Simulation summary

## a-InGaZnO4 with interstitial O, at a site where it rests at charge 0 as a peroxide ion, with O bonded to Ga at 1.91 Å, Ga at 2.08 Å, and O bonded to Zn at 2.00 Å, In at 2.17 Å
HSE06 results
remark: a learned potential made the glass; not checked against measurements, and a related check on crystals missed; a single hole may be bound too weakly; one site in one model; includes a lasting rearrangement of the glass; a lower form of another sort isn't counted
(-1/-2) thermodynamic transition level below the conduction band edge: 1.58 eV
(-1/-2) thermodynamic transition level above the valence band edge: 0.82 eV